Calculated properties

## Ag2Se3TeY2 (Cm), electron carriers
HSE06 + spin-orbit coupling results
highest power factor normalised by the relaxation time at room temperature with a Seebeck coefficient of magnitude no less than 100 microvolts per K: 3.9 ×10¹⁰ W/(m K² s)
highest power factor normalised by the relaxation time at 600 K with a Seebeck coefficient of magnitude no less than 100 microvolts per K: 14 ×10¹⁰ W/(m K² s)